Simulation summary

DFT-HSE06 gives the (110) surface of V2MoMn in F-43m (6.2 Å film) a mean density of states in a window of roughly ±0.2 eV centred on EF of 0.768 states/eV per atom.